When CaMn2P2 (space group I4/mmm) is calculated with PBEsol+DMFT, the largest screened d-shell local moment in the paramagnetic phase is 1.007 μ_B, the max. instantaneous d moment is 2.114 μ_B and the quasiparticle mass renormalization is 2.357.

When Co2MnCrZr2 (space group No. 63) is calculated with PBEsol+DMFT, the largest screened d-shell local moment in the paramagnetic phase is 1.078 μ_B, the max. instantaneous d moment is 2.268 μ_B and the quasiparticle mass renormalization is 1.664.

We ran PBEsol+DMFT on LiCrS2 (space group P-3m1) (on the lattice of LiCrSe2) and found that its largest screened d-shell local moment in the paramagnetic phase is 3.140 μ_B and its max. instantaneous d moment is 3.342 μ_B.

When CoRuZrGe (space group No. 216) is calculated with PBEsol+DMFT, the largest screened d-shell local moment in the paramagnetic phase is 0.668 μ_B, the max. instantaneous d moment is 1.499 μ_B and the quasiparticle mass renormalization is 1.987.

We ran PBEsol+DMFT on PdPt2Ni8Mn (space group No. 38) and found that its largest screened d-shell local moment in the paramagnetic phase is 3.758 μ_B and its max. instantaneous d moment is 3.887 μ_B.

We ran PBEsol+DMFT on perovskite-type Mn4C (+1.2% uniaxial strain along [001]) and found that its largest screened d-shell local moment in the paramagnetic phase is 2.649 μ_B and its max. instantaneous d moment is 3.183 μ_B.

When CoIrCuZn (space group F-43m) is calculated with PBEsol+DMFT, the largest screened d-shell local moment in the paramagnetic phase is 1.725 μ_B, the max. instantaneous d moment is 1.915 μ_B and the quasiparticle mass renormalization is 6.320.

We ran PBEsol+DMFT on Co2W2NbTa3 (space group No. 25) and found that its largest screened d-shell local moment in the paramagnetic phase is 0.447 μ_B, its max. instantaneous d moment is 1.728 μ_B and its quasiparticle mass renormalization is 1.400.

We ran PBEsol+DMFT on Ga5Co4Mn (space group No. 123) and found that its largest screened d-shell local moment in the paramagnetic phase is 2.382 μ_B and its max. instantaneous d moment is 2.864 μ_B.

We ran PBEsol+DMFT on manganese mononitride (space group No. 139) (+2% biaxial strain in the (100) plane) and found that its largest screened d-shell local moment in the paramagnetic phase is 3.492 μ_B and its max. instantaneous d moment is 3.707 μ_B.

We ran PBEsol+DMFT on LaMn2GeSi (space group I4mm) (+0.5% biaxial strain in the (001) plane) and found that its largest screened d-shell local moment in the paramagnetic phase is 2.166 μ_B and its max. instantaneous d moment is 2.769 μ_B.

When MnCrSe4 (space group No. 12) is calculated with PBEsol+DMFT, the largest screened d-shell local moment in the paramagnetic phase is 3.030 μ_B and the max. instantaneous d moment is 3.289 μ_B.

We ran PBEsol+DMFT on Ni3Pt4Co (space group No. 139) (at 3 GPa) and found that its largest screened d-shell local moment in the paramagnetic phase is 1.328 μ_B, its max. instantaneous d moment is 1.817 μ_B and its quasiparticle mass renormalization is 1.975.

We ran PBEsol+DMFT on Ni2Pt5Fe2Si (space group No. 123) and found that its largest screened d-shell local moment in the paramagnetic phase is 2.598 μ_B and its max. instantaneous d moment is 2.807 μ_B.

We ran PBEsol+DMFT on FeCr3Hf2 (space group No. 166) and found that its largest screened d-shell local moment in the paramagnetic phase is 0.498 μ_B, its max. instantaneous d moment is 2.046 μ_B and its quasiparticle mass renormalization is 1.413.

We ran PBEsol+DMFT on Au4Cu4Ru (space group No. 139) and found that its largest screened d-shell local moment in the paramagnetic phase is 0.655 μ_B, its max. instantaneous d moment is 1.592 μ_B and its quasiparticle mass renormalization is 1.364.

We ran PBEsol+DMFT on Ni10HgAu (space group C2/m) (+6.75% shear strain between [010] and [100]) and found that its largest screened d-shell local moment in the paramagnetic phase is 0.335 μ_B, its max. instantaneous d moment is 1.026 μ_B and its quasiparticle mass renormalization is 2.375.

When GaNi2BiO6 (space group No. 146) (-3.6% biaxial strain in the (11-20) plane) is calculated with PBEsol+DMFT, the largest screened d-shell local moment in the paramagnetic phase is 1.757 μ_B and the max. instantaneous d moment is 1.842 μ_B.

When PdTaF6 (space group Fm-3m) is calculated with PBEsol+DMFT, the largest screened d-shell local moment in the paramagnetic phase is 0.973 μ_B and the max. instantaneous d moment is 1.004 μ_B.

We ran PBEsol+DMFT on Ga2CoFe5 (space group No. 55) and found that its largest screened d-shell local moment in the paramagnetic phase is 1.917 μ_B and its max. instantaneous d moment is 2.388 μ_B.

When RbIn2TiCl6 (space group R3) (+1.5% biaxial strain in the (0001) plane, other dimensions held) is calculated with PBEsol+DMFT, the largest screened d-shell local moment in the paramagnetic phase is 0.992 μ_B and the max. instantaneous d moment is 1.385 μ_B.

We ran PBEsol+DMFT on NiPdGe2 (space group No. 11) and found that its largest screened d-shell local moment in the paramagnetic phase is 0.043 μ_B, its max. instantaneous d moment is 0.988 μ_B and its quasiparticle mass renormalization is 1.120.

We ran PBEsol+DMFT on CuPt2Co3 (space group No. 12) and found that its largest screened d-shell local moment in the paramagnetic phase is 1.359 μ_B, its max. instantaneous d moment is 1.804 μ_B and its quasiparticle mass renormalization is 3.145.

We ran PBEsol+DMFT on CoCa2O3 (space group No. 12) (remark: not the ground state) and found that its largest screened d-shell local moment in the paramagnetic phase is 2.894 μ_B and its max. instantaneous d moment is 2.914 μ_B.